DFT results

r²SCAN+rVV10 predicts that the (30$\bar{3}$1) face of RaTaSe$_{3}$ in #194 has a surface energy per unit area of 0.54 J/m².
r²SCAN+rVV10 gives monoclinic tin(II) fluoride a net magnetization of 0.00 μB/atom.
r²SCAN+rVV10 gives Pb$_{3}$GeTe$_{4}$ in #221 a volume of 32.5 Å^3/atom.
r²SCAN gives Ni2NbSb in Fm-3m a shear modulus of elasticity of 22 GPa and a Young's modulus (Y) of 63 GPa.
r²SCAN, quasi-harmonic to first order gives SrBi$_{2}$O$_{6}$ in #162 a mean linear thermal expansion coefficient at 300 K from r2SCAN of 6.7 ×10⁻⁶ K⁻¹, a mean α$_{L}$ (r²SCAN, 300–1000 K) of 7.9 ×10⁻⁶ K⁻¹, a thermodynamic Gruneisen parameter γ$_{th}$ at T = 300 K from the r2SCAN meta-GGA of 0.70 and an isochoric temperature derivative of pressure at 300 K from r2SCAN of 1.44 MPa/K.
r²SCAN+U predicts that Cu(IO3)2 in P21 has a ΔH$_{f}$ of -0.49 eV atom⁻¹. In the lab, Cu(IO3)2 (phase not stated) shows a formation enthalpy of -388 kJ/mol (298.15 K).
r²SCAN gives Li$_{2}$MnSi$_{4}$O$_{10}$ in #2 a ΔH$_{f}$ of -2.76 eV atom⁻¹.
r²SCAN+D4 predicts that 1T-platinum(IV) sulfide in #164 has a net magnetization of 0.00 μB/atom.
r²SCAN predicts that the (221) face of Lu$_{2}$Ag$_{2}$Sn in #127 has a surface energy per unit area of 1.13 J/m².
r²SCAN+rVV10 gives Al$_{4}$Bi$_{3}$As in #121 a B$_{0}$ of 53 GPa.
r²SCAN predicts that the (0001) face of tricalcium aluminate (Ca$_{3}$Al$_{2}$O$_{6}$) in #148 has a surface energy per unit area of 1.28 J/m².
r²SCAN+rVV10 gives VSb$_{3}$C$_{8}$N$_{8}$H$_{20}$F$_{24}$ in #1 a net magnetization of 0.00 μB/atom.
r²SCAN predicts that Ti$_{2}$CN in #166 has a volumetric mass density of 5.15 g/cc, an energy relative to competing phases of 25 meV per atom, a cohesive energy per atom of 6.92 eV atom⁻¹ and a DOS at E$_{F}$ of 0.33 per eV per atom.
r²SCAN gives PbB2Se4 in I422 an energy separation to the next conduction band at the CBM of 0.57 eV, a minimum energy spacing between the highest and second-highest valence bands near the band edge of 0.29 eV, an effective hole mass m$_{h}$* along the direction of smallest mass of 0.47 m0, a largest principal effective mass of holes of 0.77 m0, a splitting between the spin-up and spin-down valence band maxima of 0.00 eV and a VB1–VB2 splitting at the VBM of 0.52 eV.
r²SCAN gives YCuS$_{2}$ in #156 a ΔH$_{f}$ of -1.60 eV atom⁻¹.
r²SCAN predicts that MnAl$_{3}$ in #139 (ISPIN = 1) has a volume of 13.5 Å^3/atom.